PbGeSe2 [P-6m2, #187] was studied in rVV10, where its E_form equals -0.19 eV atom⁻¹.

In3AlGaSb5 [Cm] was studied in PBE+D4 (remark: doubtful: it includes the strain energy of another functional's geometry), where its E_form equals -0.04 eV atom⁻¹.

Within SevenNet-0 (machine-learned potential), NiFe [P-6m2] is found to have an E_form of -0.01 eV atom⁻¹.

Within rev-vdW-DF2, Hf2S3Te [P3m1, #156] is found to have an E_form of -1.30 eV atom⁻¹.

SnGeSiO6 [P2, #3] was studied in WC (remark: doubtful: it includes the strain energy of another functional's geometry), where its E_form equals -1.85 eV atom⁻¹.

Fe5Co4Ni [Cmmm, #65] was studied in RPBE (remark: doubtful: it includes the strain energy of another functional's geometry), where its E_form equals -0.03 eV atom⁻¹.

Cu2SnHfO4 [Cm, #8] was studied in r2SCAN+rVV10 (remark: doubtful: it includes the strain energy of another functional's geometry), where its E_form equals -1.73 eV atom⁻¹.

HfZrCu [I4mm, #107] was studied in DFT-PBEsol, where its E_form equals -0.15 eV atom⁻¹.

Within DFT-PBE, HfZrNb2O8 [Pmm2, #25] (remark: doubtful: it includes the strain energy of another functional's geometry) is found to have an E_form of -2.81 eV atom⁻¹.

TiSi5N8 [I-4, #82] was studied in PET-OMat-S (machine-learned potential), where its E_form equals -1.06 eV atom⁻¹.

Within optB88-vdW, PdPtSi2 [P2_1/m, #11] (remark: doubtful: it includes the strain energy of another functional's geometry) is found to have an E_form of -0.53 eV atom⁻¹.

Within SCAN, RuFe2Ni [P4/mmm, #123] (remark: doubtful: it includes the strain energy of another functional's geometry) is found to have an E_form of 0.10 eV atom⁻¹.

Within DFT (LDA), WMoB2 [I-4m2, #119] (remark: doubtful: it includes the strain energy of another functional's geometry) is found to have an E_form of -0.49 eV atom⁻¹.

Within SevenNet-0 (machine-learned potential), ScGa2AlO6 [R3, #146] is found to have an E_form of -2.55 eV atom⁻¹.

Within SevenNet-l3i5 (machine-learned potential), Al3P3N8 [P-6, #174] is found to have an E_form of -0.78 eV atom⁻¹.

Within PET-OMat-S (machine-learned potential), MnNbSn2 [P2_1, #4] is found to have an E_form of 0.06 eV atom⁻¹.